DFT results

Within r2SCAN meta-GGA, Ga5PAs3Sb in Imm2, No. 44 is found to have a hole mass (harmonic mean over directions) of 0.124 m_e.
Within r2SCAN meta-GGA, MgTa2O6 (magnesium tantalate) in C2/m, No. 12 (remark: doubtful) is found to have a hole mass (harmonic mean over directions) of 2.824 m_e.
Sc3BiSe4Te2 in Cm, No. 8 was studied in optB88-vdW, where its hole mass (harmonic mean over directions) equals 0.586 m_e.
Within GAM, K2HfBr6 in C2/m (remark: doubtful) is found to have a hole mass (harmonic mean over directions) of 1.712 m_e.
Rb3KSe2 in P-4m2, No. 115 was studied in DFT (PBEsol), where its hole mass (harmonic mean over directions) equals 2.355 m_e, its shear modulus (Hill average) equals 7.23 GPa, its Young's modulus (Hill average) equals 18.83 GPa, its elastic constant C11 equals 25.22 GPa and its elastic constant C12 equals 12.46 GPa.
PbTl2Se2O8 in R-3m, No. 166 was studied in DFT-LDA, where its hole mass (harmonic mean over directions) equals 2.653 m_e.
K2Ca2BiAs in P4mm, No. 99 was studied in DFT-LDA (remark: doubtful), where its hole mass (harmonic mean over directions) equals 2.005 m_e.
Within DFT (PBEsol), Zn2ZrO4 in Imma, No. 74 is found to have a hole mass (harmonic mean over directions) of 1.393 m_e, a shear modulus (Hill average) of 55.80 GPa, a Young's modulus (Hill average) of 149.5 GPa, a Poisson's ratio (Hill average) of 0.339 and a longitudinal speed of sound in a polycrystal of 6.303 km/s.
Au2CdI4 in P-42m, No. 111 was studied in DFT (PBEsol), where its hole mass (harmonic mean over directions) equals 0.377 m_e, its shear modulus (Hill average) equals 6.23 GPa, its Young's modulus (Hill average) equals 16.74 GPa, its elastic constant C11 equals 23.91 GPa and its elastic constant C12 equals 15.17 GPa.
Within DFT-LDA, Y4ScAlN6 in C2/m, No. 12 (remark: doubtful: the gap is so narrow that the bands may be inverted) is found to have a hole mass (harmonic mean over directions) of 0.407 m_e.
Li5VO5 in C2/m, No. 12 was studied in vdW-DF-cx (remark: doubtful), where its hole mass (harmonic mean over directions) equals 1.515 m_e.
Within GLLB-SC, Si2TeS3 in C2, No. 5 is found to have a hole mass (harmonic mean over directions) of 1.652 m_e.